* CaPt2Ge2 (No. 129): r2SCAN net moment 0.00 μB per atom
* Zr2N2S (P63/mmc): r²SCAN (on a learned potential's structures, which DFT didn't relax again where its forces were small, with any size correction from that potential's own relaxations) migration barrier for interstitial Cu along the easiest path 2.172 eV
* In2Ga4O9 (C2/m): r2SCAN net moment 0.00 μB per atom
* hcp Co (P63/mmc), (0001) surface: r2SCAN (remark: on (0001)) barrier to splitting gaseous CO2 in r2SCAN 0.251 eV, barrier to splitting adsorbed CO2 in r2SCAN 0.32 eV, transition-state energy for splitting CO2 in r2SCAN 0.25 eV, energy of CO2's fragments side by side in r2SCAN -0.70 eV
* KCu4Se3 (P4/mmm): r2SCAN volume 19.4 Å³ per atom
* CuCrP2Se6 (P21/c): r²SCAN+rVV10 volume 23.0 Å³ per atom
* LiMgAlF6 (P321): r2SCAN energy of formation -3.73 eV per atom
* Hf5IrSb2 (I4/mcm), (100) surface: r2SCAN work function 4.15 eV
* Hf2TaC3 (No. 62): revTPSS density 13.40 g/cm³, states at Fermi level 0.23 per eV per atom
* TaGe (No. 198): LDA mean energy of a set of vacancies 2.85 eV
* YCoO3 (No. 62): r²SCAN+rVV10 net moment 0.00 μB per atom
* WCd8Ge7P16 (No. 82): r²SCANh largest atomic moment 0.89 μB, magnetisation 0.03 T